DFT results

Crystal; Symmetry; System; Method; Thermopower at 600 K for electron doping of 10²¹ cm⁻³ in the DOS scattering model [uV/K]; Seebeck coefficient α with DOS-proportional scattering at a p-type doping level of 10²¹ cm⁻³ and 600 K [uV/K]
BeNiO3; P63/mmc; temperature: 600, bands: hse06, doping: 21; Boltzmann transport with scattering in proportion to the density of states (r²SCAN's bands fitted to HSE06's, with spin-orbit coupling); -108; 162